Simulation summary

V2Mo3 (10-11) surface [R-3m, no. 166], 3.6 Å film by PET-OMAD-S (machine-learned potential) => surface energy 3.10 J/m2
VW8 [I4/mmm], (110) surface, 13.3 Å film by r2SCAN meta-GGA => work function 4.83 eV
Ti2Nb [I4/mmm], (001) surface, 13.1 Å film by mTASK => work function 2.51 eV
Al6AsSb5 (100) surface [C2, no. 5], 12.9 Å film by PBEsol+D3 => ionization potential 4.85 eV